Formula & System & Functional & Z*(Tm), mean [e] & Z*(Hf), mean [e] & Z*(O), mean [e] \\
\hline
thulium-doped HfO$_{2}$ in the polar Pca2_1 phase, Tm on 12.5% of cation sites with compensating V_O on 3.12% of O sites & fully relaxed, single Hf$_{28}$Tm$_{4}$O$_{62}$ SQS & r2SCAN+rVV10 & 3.89 & 5.13 & -2.57 \\